Calculated properties

* cubic silicon carbide (F-43m, No. 216), interstitial N at the C core of the Lomer edge dislocation, Burgers vector 1/2⟨110⟩, line along ⟨110⟩, glide plane (001), core structure: 5/7 ring, one defect per 12.3 Å of line: r²SCAN (remark: this method missed its lab check in Si; may be much too strong, as the cell's other dislocations add to the shear; the core shifts or is rebuilt, so it depends on the defects' spacing; the crystal between the cell's cores is strongly sheared) defect–dislocation interaction energy at defect charge q = 0, with attraction counted as positive 3.42 eV
* cubic gallium arsenide (F-43m, No. 216), interstitial Li at the Ga core of the 30° Shockley partial, Burgers vector 1/6⟨112⟩, line along ⟨110⟩, glide plane (111), core structure: glide set, with its core atoms paired along the line, one defect per 16.0 Å of line: r²SCAN (remark: this method missed its lab check in Si; includes the potential of a charged line, which depends on the cell) defect–dislocation binding energy at E_F = E_V + 0.18 eV, positive for attraction 0.71 eV, defect–dislocation binding energy at E_F = E_V + 0.88 eV, positive for attraction 0.71 eV
* Si (Fd-3m), interstitial Be at the perfect screw dislocation, Burgers vector 1/2⟨110⟩, line along ⟨110⟩, core structure: glide set, reconstructed with a double period, one defect per 15.4 Å of line: r²SCAN (remark: this method missed its lab check; the clean core has a lower form, which was corrected for) defect–dislocation binding energy at E_F = E_V + 0.21 eV, positive for attraction 0.87 eV, defect–dislocation binding energy at E_F = E_V + 0.57 eV, positive for attraction 1.21 eV
* cubic germanium (Fd-3m, No. 227), interstitial Co at the 30° Shockley partial, Burgers vector 1/6⟨112⟩, line along ⟨110⟩, glide plane (111), core structure: glide set, with its core atoms paired along the line, one defect per 16.1 Å of line: r²SCAN (remark: this method missed its lab check in Si) defect–dislocation binding energy at E_F = E_V + 0.09 eV, positive for attraction 0.45 eV, defect–dislocation binding energy at E_F = E_V + 0.23 eV, positive for attraction 0.55 eV
* GaP (F-43m), In on Ga's site at the P core of the perfect 60° dislocation, Burgers vector 1/2⟨110⟩, line along ⟨110⟩, glide plane (111), core structure: glide set, with a 5/7 ring and a single period, one defect per 15.4 Å of line: r²SCAN (remark: this method missed its lab check in Si) defect–dislocation interaction energy at defect charge q = 0, with attraction counted as positive 0.56 eV
* cubic indium phosphide (F-43m, No. 216), Cd on In's site at the P core of the 30° Shockley partial, Burgers vector 1/6⟨112⟩, line along ⟨110⟩, glide plane (111), core structure: glide set, with its core atoms paired along the line, one defect per 16.7 Å of line: HSE06 on r²SCAN geometries (remark: the same calculation in r2SCAN missed its lab check in Si; includes the potential of a charged line, which depends on the cell) defect–dislocation binding energy at E_F = E_V + 0.55 eV, positive for attraction 0.41 eV, defect–dislocation binding energy at E_F = E_V + 1.29 eV, positive for attraction 0.41 eV